Relaxed structures from a DFT study of Pd on Ge's site at the Lomer edge dislocation in Ge (Fd-3m)

They can include metastable forms and reference structures, such as a clean host or a free molecule. Learned potentials proposed many of the starting structures, and made any amorphous part.

The defect in the dipole's cell (Ge559Pd), relaxed in r2SCAN:
560
Lattice="19.962 -20.1924 -2.0262 19.9653 20.1924 1.9898 0 0 16.0607" pbc="T T T"
Ge 20.042 -18.036 -0.017
Ge 18.164 -16.55 -0.016
Ge 22.147 -16.591 -0.021
Ge 20.482 -12.272 -0.02
Ge 24.496 -12.271 -0.025
Ge 16.582 -12.207 -0.011
Ge 12.649 -12.088 -0.013
Ge 10.644 -10.759 -0.006
Ge 14.655 -10.767 -0.015
Ge 18.555 -10.79 -0.015
Ge 22.493 -10.822 -0.024
Ge 26.566 -10.848 -0.027
Ge 8.647 -6.774 -0.012
Ge 12.64 -6.772 -0.016
Ge 16.514 -6.612 -0.021
Ge 20.392 -6.49 -0.021
Ge 24.426 -6.448 -0.026
Ge 28.558 -6.303 -0.028
Ge 32.66 -6.304 -0.031
Ge 10.643 -5.474 -0.012
Ge 6.784 -5.264 -0.01
Ge 14.504 -5.265 -0.014
Ge 18.35 -5.059 -0.021
Ge 22.333 -5.032 -0.022
Ge 26.399 -4.952 -0.028
Ge 34.817 -4.952 -0.034
Ge 30.608 -4.768 -0.031
Ge 9.398 -1.308 -0.01
Ge 11.891 -1.309 -0.011
Ge 5.632 -0.819 -0.006
Ge 15.655 -0.818 -0.017
Ge 1.597 -0.743 -0.004
Ge 19.691 -0.743 -0.02
Ge 23.734 -0.687 -0.025
Ge 37.484 -0.686 -0.038
Ge 27.84 -0.518 -0.033
Ge 33.38 -0.522 -0.036
Ge 19.683 -19.446 1.99
Ge 22.33 -15.156 1.987
Ge 18.351 -15.131 1.991
Ge 20.39 -13.698 1.988
Ge 24.421 -13.738 1.984
Ge 16.515 -13.579 1.996
Ge 10.644 -9.421 1.999
Ge 14.66 -9.419 1.99
Ge 18.557 -9.395 1.992
Ge 22.496 -9.368 1.983
Ge 26.568 -9.343 1.981
Ge 30.608 -9.335 1.978
Ge 8.631 -8.098 1.999
Ge 12.656 -8.098 1.995
Ge 16.585 -7.975 1.991
Ge 20.486 -7.917 1.988
Ge 24.498 -7.919 1.981
Ge 28.582 -7.826 1.978
Ge 10.644 -4.172 1.996
Ge 6.87 -3.902 1.997
Ge 14.42 -3.902 1.993
Ge 18.17 -3.641 1.987
Ge 22.156 -3.596 1.983
Ge 26.273 -3.484 1.975
Ge 34.946 -3.487 1.971
Ge 30.609 -3.232 1.978
Ge 8.872 -2.597 1.997
Ge 12.416 -2.599 1.996
Ge 5.191 -2.218 2.001
Ge 16.097 -2.216 1.991
Ge 20.048 -2.154 1.988
Ge 24.072 -2.106 1.983
Ge 37.144 -2.106 1.97
Ge 28.244 -1.956 1.974
Ge 32.974 -1.958 1.971
Ge 8.272 1.972 2.001
Ge 13.017 1.972 1.994
Ge 4.101 2.113 2.005
Ge 17.189 2.114 1.99
Ge 21.211 2.156 1.988
Ge 25.163 2.222 1.989
Ge 36.056 2.222 1.979
Ge 28.834 2.592 2.01
Ge 32.386 2.589 2.013
Ge 10.644 3.24 1.998
Ge 6.3 3.496 2.001
Ge 14.989 3.496 1.994
Ge 19.105 3.602 1.99
Ge 23.088 3.641 1.989
Ge 26.838 3.908 1.985
Ge 34.379 3.908 1.982
Ge 8.619 7.828 1.999
Ge 12.673 7.827 1.996
Ge 16.758 7.92 1.992
Ge 20.774 7.92 1.987
Ge 24.673 7.985 1.985
Ge 28.611 8.096 1.973
Ge 10.645 9.335 1.997
Ge 14.687 9.344 1.994
Ge 18.76 9.369 1.99
Ge 22.699 9.402 1.985
Ge 26.603 9.42 1.978
Ge 24.74 13.581 1.976
Ge 16.829 13.743 1.992
Ge 20.862 13.702 1.988
Ge 22.902 15.133 1.983
Ge 18.92 15.16 1.989
Ge 30.61 4.15 2.167
Ge 20.045 -18.036 3.997
Ge 22.15 -16.59 3.994
Ge 18.168 -16.55 3.997
Ge 20.486 -12.269 3.997
Ge 24.498 -12.27 3.991
Ge 16.585 -12.207 4.002
Ge 12.669 -12.065 4.004
Ge 10.643 -10.758 4.005
Ge 18.558 -10.79 4
Ge 22.496 -10.819 3.993
Ge 26.567 -10.847 3.989
Ge 14.669 -10.749 4.003
Ge 8.646 -6.768 4.006
Ge 12.642 -6.767 4.003
Ge 16.515 -6.608 4.002
Ge 20.393 -6.489 3.994
Ge 24.425 -6.45 3.986
Ge 28.557 -6.308 3.986
Ge 32.66 -6.308 3.983
Ge 10.643 -5.471 4.005
Ge 6.782 -5.261 4.006
Ge 14.506 -5.261 4.003
Ge 18.352 -5.056 3.998
Ge 22.334 -5.031 3.992
Ge 26.399 -4.955 3.983
Ge 34.818 -4.957 3.978
Ge 30.608 -4.777 3.982
Ge 9.398 -1.311 4.005
Ge 11.891 -1.311 4.005
Ge 5.635 -0.822 4.011
Ge 15.653 -0.821 3.999
Ge 1.605 -0.748 4.013
Ge 19.684 -0.748 3.997
Ge 23.725 -0.695 3.995
Ge 37.494 -0.694 3.981
Ge 27.822 -0.572 3.998
Ge 33.398 -0.572 3.993
Ge 7.864 0.555 4.009
Ge 13.424 0.556 4.002
Ge 3.76 0.694 4.013
Ge 17.529 0.695 3.998
Ge 21.568 0.747 3.995
Ge 25.602 0.82 3.994
Ge 35.618 0.821 3.984
Ge 29.359 1.283 4
Ge 31.859 1.282 4.003
Ge 10.645 4.776 4.005
Ge 6.433 4.959 4.009
Ge 14.857 4.959 4.002
Ge 18.923 5.036 3.997
Ge 22.903 5.06 3.995
Ge 26.749 5.269 3.991
Ge 34.47 5.269 3.988
Ge 8.592 6.309 4.006
Ge 12.697 6.308 4.004
Ge 16.83 6.454 4
Ge 20.863 6.495 3.997
Ge 24.738 6.613 3.992
Ge 28.604 6.788 3.994
Ge 32.615 6.789 3.994
Ge 14.686 10.849 4.001
Ge 18.758 10.823 3.997
Ge 22.697 10.798 3.992
Ge 26.595 10.769 3.983
Ge 24.67 12.215 3.986
Ge 16.755 12.272 3.998
Ge 20.767 12.275 3.995
Ge 12.672 12.366 4.002
Ge 19.099 16.596 3.996
Ge 23.084 16.552 3.991
Ge 21.205 18.039 3.993
Ge 30.611 5.516 4.074
Ge 19.682 -19.444 6.004
Ge 22.33 -15.156 6.002
Ge 18.351 -15.131 6.005
Ge 20.39 -13.697 6.003
Ge 24.421 -13.737 5.999
Ge 16.514 -13.579 6.008
Ge 10.644 -9.42 6.011
Ge 14.658 -9.421 6.016
Ge 18.557 -9.395 6.007
Ge 22.497 -9.366 6.001
Ge 26.568 -9.342 5.998
Ge 30.608 -9.334 5.995
Ge 8.63 -8.098 6.014
Ge 12.656 -8.097 6.011
Ge 16.584 -7.976 6.014
Ge 20.486 -7.915 6.004
Ge 24.5 -7.915 5.999
Ge 28.581 -7.826 5.996
Ge 10.644 -4.173 6.014
Ge 6.87 -3.903 6.016
Ge 14.419 -3.903 6.013
Ge 18.168 -3.642 6.007
Ge 22.152 -3.601 6.002
Ge 26.261 -3.506 5.997
Ge 34.957 -3.506 5.992
Ge 30.61 -3.25 5.994
Ge 8.872 -2.597 6.014
Ge 12.416 -2.599 6.013
Ge 5.192 -2.219 6.019
Ge 16.096 -2.218 6.008
Ge 20.045 -2.156 6.006
Ge 24.067 -2.114 6.001
Ge 37.149 -2.113 5.988
Ge 28.233 -1.993 5.997
Ge 32.983 -1.993 5.992
Ge 8.273 1.972 6.016
Ge 13.016 1.972 6.009
Ge 4.103 2.113 6.02
Ge 17.187 2.114 6.005
Ge 21.208 2.156 6.002
Ge 25.158 2.219 6
Ge 36.06 2.22 5.99
Ge 28.833 2.592 5.994
Ge 32.385 2.591 5.996
Ge 10.643 3.241 6.013
Ge 6.301 3.497 6.016
Ge 14.987 3.496 6.01
Ge 19.102 3.602 6.005
Ge 23.084 3.642 6.002
Ge 26.835 3.905 5.996
Ge 34.382 3.905 5.993
Ge 30.609 4.157 5.995
Ge 8.619 7.828 6.014
Ge 12.672 7.828 6.012
Ge 16.755 7.922 6.008
Ge 20.767 7.923 6.003
Ge 24.667 7.985 5.998
Ge 28.585 8.126 5.995
Ge 10.645 9.336 6.013
Ge 14.685 9.345 6.01
Ge 18.755 9.373 6.007
Ge 22.695 9.404 6
Ge 26.583 9.443 5.997
Ge 24.739 13.585 5.996
Ge 16.83 13.74 6.005
Ge 20.861 13.703 6.003
Ge 22.9 15.135 5.999
Ge 18.919 15.161 6.003
Ge 30.609 5.515 7.916
Ge 20.041 -18.035 8.011
Ge 18.163 -16.55 8.011
Ge 22.147 -16.59 8.009
Ge 20.481 -12.271 8.012
Ge 24.495 -12.271 8.007
Ge 16.581 -12.207 8.014
Ge 12.644 -12.094 8.026
Ge 10.643 -10.759 8.016
Ge 14.651 -10.77 8.021
Ge 18.554 -10.79 8.014
Ge 22.493 -10.82 8.009
Ge 26.565 -10.847 8.006
Ge 8.647 -6.773 8.026
Ge 12.64 -6.772 8.022
Ge 16.514 -6.611 8.024
Ge 20.392 -6.49 8.013
Ge 24.425 -6.451 8.01
Ge 28.557 -6.307 8.006
Ge 32.661 -6.308 8.003
Ge 10.643 -5.474 8.022
Ge 6.784 -5.264 8.024
Ge 14.504 -5.264 8.021
Ge 18.35 -5.059 8.018
Ge 22.333 -5.032 8.012
Ge 26.398 -4.956 8.011
Ge 34.817 -4.955 8.006
Ge 30.608 -4.776 8.007
Ge 9.398 -1.309 8.021
Ge 11.89 -1.309 8.02
Ge 5.635 -0.82 8.027
Ge 15.653 -0.82 8.015
Ge 1.604 -0.747 8.028
Ge 19.685 -0.746 8.013
Ge 23.725 -0.695 8.008
Ge 37.493 -0.693 7.995
Ge 27.821 -0.572 7.996
Ge 33.397 -0.571 7.992
Ge 7.863 0.557 8.024
Ge 13.424 0.557 8.017
Ge 3.759 0.695 8.028
Ge 17.529 0.696 8.013
Ge 21.569 0.748 8.009
Ge 25.601 0.82 8.005
Ge 35.617 0.821 7.995
Ge 29.358 1.283 7.987
Ge 31.859 1.283 7.99
Ge 10.645 4.777 8.021
Ge 6.433 4.959 8.024
Ge 14.857 4.959 8.017
Ge 18.923 5.037 8.013
Ge 22.902 5.06 8.009
Ge 26.748 5.269 8.001
Ge 34.469 5.269 7.998
Ge 8.592 6.309 8.022
Ge 12.697 6.309 8.019
Ge 16.83 6.454 8.016
Ge 20.863 6.495 8.011
Ge 24.737 6.613 8.004
Ge 28.603 6.788 7.996
Ge 32.614 6.789 7.995
Ge 14.686 10.85 8.018
Ge 18.756 10.826 8.016
Ge 22.695 10.799 8.008
Ge 26.592 10.773 8.009
Ge 24.667 12.219 8.008
Ge 16.753 12.277 8.017
Ge 20.765 12.277 8.011
Ge 12.671 12.367 8.019
Ge 23.086 16.549 8.011
Ge 19.103 16.592 8.014
Ge 21.208 18.036 8.011
Ge 30.608 4.15 9.823
Ge 19.673 -19.442 10.019
Ge 22.323 -15.157 10.018
Ge 18.338 -15.133 10.02
Ge 20.382 -13.7 10.019
Ge 24.417 -13.739 10.015
Ge 16.508 -13.577 10.02
Ge 10.644 -9.434 10.031
Ge 14.649 -9.441 10.035
Ge 18.554 -9.398 10.023
Ge 22.494 -9.368 10.017
Ge 26.567 -9.343 10.014
Ge 30.608 -9.334 10.011
Ge 8.633 -8.107 10.032
Ge 12.653 -8.106 10.028
Ge 16.574 -7.99 10.03
Ge 20.483 -7.919 10.02
Ge 24.497 -7.919 10.017
Ge 28.581 -7.826 10.013
Ge 10.644 -4.171 10.029
Ge 6.87 -3.902 10.031
Ge 14.42 -3.902 10.027
Ge 18.171 -3.638 10.023
Ge 22.156 -3.596 10.019
Ge 26.272 -3.486 10.018
Ge 34.946 -3.485 10.014
Ge 30.61 -3.232 10.011
Ge 8.872 -2.596 10.029
Ge 12.416 -2.598 10.028
Ge 5.191 -2.217 10.034
Ge 16.097 -2.216 10.023
Ge 20.049 -2.152 10.022
Ge 24.072 -2.107 10.019
Ge 37.144 -2.106 10.006
Ge 28.244 -1.958 10.019
Ge 32.973 -1.955 10.015
Ge 8.272 1.973 10.032
Ge 13.017 1.973 10.025
Ge 4.101 2.114 10.035
Ge 17.189 2.114 10.021
Ge 21.211 2.157 10.017
Ge 25.162 2.221 10.01
Ge 36.055 2.223 10
Ge 28.832 2.591 9.976
Ge 32.384 2.59 9.981
Ge 10.643 3.241 10.028
Ge 6.299 3.497 10.031
Ge 14.989 3.497 10.025
Ge 19.105 3.602 10.021
Ge 23.088 3.642 10.016
Ge 26.837 3.908 10.008
Ge 34.378 3.908 10.005
Ge 8.618 7.828 10.03
Ge 12.673 7.828 10.027
Ge 16.757 7.921 10.024
Ge 20.772 7.921 10.019
Ge 24.67 7.986 10.011
Ge 28.605 8.104 10.012
Ge 10.645 9.336 10.029
Ge 14.686 9.345 10.026
Ge 18.759 9.371 10.023
Ge 22.698 9.404 10.014
Ge 26.598 9.425 10.014
Ge 24.74 13.582 10.021
Ge 16.83 13.742 10.029
Ge 20.862 13.703 10.022
Ge 22.902 15.134 10.021
Ge 18.92 15.161 10.023
Ge 30.598 5.315 11.832
Ge 19.997 -18.029 12.027
Ge 22.121 -16.591 12.025
Ge 18.105 -16.545 12.028
Ge 20.479 -12.272 12.027
Ge 24.495 -12.271 12.022
Ge 16.578 -12.214 12.032
Ge 12.621 -12.148 12.034
Ge 14.626 -10.805 12.032
Ge 18.549 -10.794 12.03
Ge 22.491 -10.822 12.024
Ge 26.565 -10.848 12.02
Ge 8.648 -6.774 12.037
Ge 12.64 -6.772 12.034
Ge 16.514 -6.611 12.032
Ge 20.392 -6.49 12.026
Ge 24.426 -6.449 12.023
Ge 28.558 -6.303 12.02
Ge 32.66 -6.304 12.017
Ge 10.643 -5.474 12.036
Ge 6.784 -5.265 12.037
Ge 14.504 -5.265 12.034
Ge 18.351 -5.059 12.029
Ge 22.333 -5.032 12.025
Ge 26.399 -4.952 12.023
Ge 34.817 -4.952 12.017
Ge 30.608 -4.768 12.019
Ge 9.398 -1.308 12.036
Ge 11.891 -1.308 12.035
Ge 5.633 -0.819 12.042
Ge 15.656 -0.818 12.031
Ge 1.598 -0.742 12.045
Ge 19.692 -0.743 12.029
Ge 23.734 -0.687 12.027
Ge 37.485 -0.685 12.014
Ge 27.84 -0.522 12.025
Ge 33.379 -0.517 12.022
Ge 7.862 0.557 12.039
Ge 13.426 0.557 12.032
Ge 3.755 0.696 12.043
Ge 17.534 0.696 12.028
Ge 21.579 0.75 12.024
Ge 25.614 0.826 12.018
Ge 35.605 0.829 12.009
Ge 29.374 1.354 12.012
Ge 31.842 1.359 12.02
Ge 10.645 4.777 12.035
Ge 6.43 4.959 12.039
Ge 14.86 4.959 12.033
Ge 18.929 5.036 12.029
Ge 22.912 5.058 12.024
Ge 26.755 5.284 12.008
Ge 34.458 5.282 12.005
Ge 8.59 6.309 12.038
Ge 12.698 6.308 12.035
Ge 16.833 6.453 12.032
Ge 20.869 6.492 12.028
Ge 24.74 6.615 12.016
Ge 28.665 6.728 11.999
Ge 32.542 6.719 12.003
Ge 26.604 10.75 12.031
Ge 14.687 10.849 12.034
Ge 18.76 10.823 12.031
Ge 22.699 10.795 12.024
Ge 24.679 12.203 12.027
Ge 16.756 12.273 12.034
Ge 20.769 12.273 12.027
Ge 12.672 12.366 12.037
Ge 19.099 16.597 12.031
Ge 23.083 16.554 12.028
Ge 21.204 18.04 12.027
Ge 19.672 -19.443 14.035
Ge 22.325 -15.158 14.032
Ge 18.342 -15.133 14.037
Ge 20.384 -13.701 14.032
Ge 24.418 -13.739 14.028
Ge 16.513 -13.577 14.044
Ge 10.645 -9.434 14.039
Ge 14.65 -9.441 14.03
Ge 18.554 -9.398 14.037
Ge 22.495 -9.368 14.03
Ge 26.568 -9.342 14.027
Ge 30.608 -9.333 14.025
Ge 8.634 -8.107 14.042
Ge 12.653 -8.106 14.039
Ge 16.575 -7.99 14.034
Ge 20.483 -7.919 14.034
Ge 24.497 -7.918 14.029
Ge 28.582 -7.824 14.026
Ge 10.644 -4.172 14.042
Ge 6.87 -3.902 14.044
Ge 14.419 -3.902 14.04
Ge 18.171 -3.639 14.034
Ge 22.155 -3.597 14.032
Ge 26.273 -3.483 14.028
Ge 34.945 -3.484 14.022
Ge 30.61 -3.226 14.025
Ge 8.872 -2.596 14.043
Ge 12.416 -2.598 14.042
Ge 5.191 -2.218 14.048
Ge 16.097 -2.218 14.037
Ge 20.049 -2.154 14.035
Ge 24.071 -2.108 14.032
Ge 37.145 -2.108 14.018
Ge 32.975 -1.95 14.022
Ge 28.242 -1.95 14.028
Ge 8.267 1.973 14.047
Ge 13.022 1.973 14.04
Ge 17.207 2.115 14.036
Ge 21.256 2.162 14.033
Ge 25.256 2.231 14.029
Ge 35.962 2.234 14.021
Ge 29.02 2.73 14.019
Ge 32.197 2.731 14.033
Ge 10.643 3.242 14.043
Ge 6.29 3.497 14.046
Ge 14.998 3.496 14.04
Ge 19.131 3.601 14.035
Ge 23.149 3.645 14.032
Ge 26.934 3.95 14.025
Ge 34.285 3.951 14.024
Pd 30.608 4.508 14.026
Ge 8.618 7.828 14.045
Ge 12.673 7.828 14.042
Ge 16.759 7.921 14.039
Ge 20.775 7.92 14.034
Ge 24.675 7.978 14.029
Ge 28.633 8.044 14.025
Ge 10.645 9.335 14.044
Ge 14.687 9.344 14.041
Ge 18.761 9.369 14.038
Ge 22.704 9.4 14.031
Ge 26.627 9.386 14.028
Ge 30.609 9.415 14.025
Ge 24.74 13.581 14.029
Ge 16.83 13.743 14.041
Ge 20.862 13.702 14.035
Ge 22.902 15.133 14.032
Ge 18.92 15.16 14.037
Ge 4.083 2.115 14.05
Ge 13.426 0.557 16.047
Ge 17.533 0.696 16.043
Ge 21.578 0.749 16.041
Ge 25.613 0.828 16.041
Ge 35.605 0.827 16.031
Ge 29.376 1.358 16.032
Ge 31.844 1.353 16.038
Ge 14.861 4.958 16.047
Ge 18.93 5.035 16.042
Ge 22.916 5.057 16.04
Ge 26.76 5.281 16.045
Ge 34.464 5.284 16.042
Ge 12.699 6.307 16.049
Ge 16.835 6.452 16.045
Ge 20.872 6.49 16.04
Ge 24.744 6.614 16.04
Ge 28.676 6.717 16.045
Ge 26.604 10.75 16.025
Ge 14.687 10.85 16.048
Ge 18.76 10.823 16.045
Ge 22.7 10.795 16.037
Ge 24.679 12.203 16.031
Ge 16.756 12.273 16.046
Ge 20.769 12.274 16.041
Ge 12.672 12.368 16.049
Ge 19.099 16.596 16.044
Ge 23.083 16.553 16.039
Ge 21.205 18.038 16.04
Ge 7.862 0.557 16.054
Ge 3.754 0.695 16.058
Ge 10.645 4.777 16.052
Ge 6.431 4.959 16.054
Ge 8.591 6.308 16.052
Ge 32.554 6.729 16.05
Ge 30.623 5.315 16.22
